crystal & symmetry & system & theory & remark & result \\
\hline
Zr3Ru4Ga & R-3m & Sn substituting for Ga, 1 in 4 & r²SCAN+SOC & - & substitution energy 0.02 eV \\
Au8Sn & I4/mmm & Bi substituting for Sn, 1 in 8 & MS1 & - & density of states within about 0.4 eV of the Fermi level 0.326 states/eV per atom \\
Ta-W compound Ta2W & - & (110)-oriented film, roughly 9 Å in thickness, a {611} face of the cubic parent, outermost tungsten substituted with niobium & HSE & - & density of states within about 0.2 eV of the Fermi level 0.731 states/eV per atom \\
Ag-Al compound Ag8Al & I4/mmm & (001) surface plane, 6.1 Å slab & EAM (force field) & - & surface energy 0.98 J/m2 \\
Rh-Pd-Zn-Al compound RhPdZnAl & P4mm & - & HSE & - & density of states within about 0.4 eV of the Fermi level 0.229 states/eV per atom \\
Ti4NbCN4 & R3m & neutral titanium-site vacancy (VTi) (site 3 of 4), 40 atoms/cell & r²SCAN+SOC & - & density of states within about 0.4 eV of the Fermi level 0.351 states/eV per atom \\
La3Bi2Se (lanthanum bismuth selenide) & - & (10-10)-oriented film, film thickness ~12 Å, plane indexed on the ordered lattice & GGA-PBEsol & - & density of states within about 0.2 eV of the Fermi level 0.733 states/eV per atom \\
ordered RbNaCuSb0.5P0.5 & Pm & - & GGA-PBEsol & doubtful: the gap is so narrow that the bands may be inverted & hole mass (harmonic mean over directions) 0.496 m_e \\
Pt4Bi3SbAs4 & R3 & - & GGA-PBEsol & - & formation energy -0.38 eV/atom \\
TiAl3-type Pd3In & I4/mmm & tungsten atom occupying an indium lattice site (WIn), 1 out of 8 & GGA-PBEsol & - & density of states within about 0.4 eV of the Fermi level 0.530 states/eV per atom \\
Sc3FeIn3Ge2 & P-62m & - & PET-OMat-S (machine-learned potential) & - & bulk modulus 79 GPa \\
La6Te3SeS2 & C2/m & (010) surface plane, 19.3 Å slab & GGA-PBEsol & - & work function 2.58 eV \\